Calculated properties

GeSnSTe [P2₁/m]
functional: PET-OMAD-S (machine-learned potential)
atomic volume: 24.8 A^3/atom

Ba₂Zn₇Cd [P4̄m2]
functional: vdW-DF3-opt2
D(E) averaged from about 0.2 eV below to about 0.2 eV above EF: 0.707 states/eV per atom